First-principles data

1. CsVO3 (Pbcm), on the r2SCAN structure: G₀W₀@r²SCAN calculated Eg 5.5 eV [measured: optical gap 3.4 eV (absorption edge, approximate)]
2. Rb₃Na₂GaF₉ (No. 164): HSE06 hybrid DFT calculated Eg 0.3 eV